{"compound": "Rb2CaSn2Se4", "space_group": "C2/m", "system": "(010) surface, 6.2 Å film", "method": "HSE06", "remark": "doubtful: the cell's symmetry or starting geometry may have kept it from a lower structure", "ionization energy [eV]": 4.93}
{"compound": "Li2BaAs2", "space_group": "I4/mmm", "system": "(100) surface, 6.7 Å film", "method": "HSE06", "ionization energy [eV]": 2.95}
{"compound": "trigonal CrLiRb2I6", "space_group": "P-3m1", "system": "(10-10) surface plane, 6.8 Å thick layer", "method": "LDA", "ionization energy [eV]": 5.10}
{"compound": "monoclinic Ga2SSeTe", "space_group": "Cm", "system": "(010) surface plane, 3.9 Å thick layer", "method": "MS1", "ionization energy [eV]": 5.77}
{"compound": "antipolar orthorhombic HfO2", "system": "(010) surface plane, 10.0 Å thick layer", "method": "r2SCAN", "ionization energy [eV]": 7.41}
{"compound": "rhombohedral ZrSnBr6", "space_group": "R-3", "system": "(11-20) surface plane, 17.1 Å thick layer", "method": "rMS-RPBEl", "ionization energy [eV]": 6.57}
{"compound": "Cu2O", "space_group": "Cmcm", "system": "(100) surface, 3.7 Å film", "method": "HSE12s", "ionization energy [eV]": 6.12, "expt.": "Cu2O (Pn-3m): ionisation energy 5.15 eV (photoemission threshold)"}
{"compound": "Al2CaTe4", "system": "film, in (100) orientation,, slab thickness of about 12 Å, surface indexed in the ordered cell", "method": "PBEsol", "ionization energy [eV]": 5.56}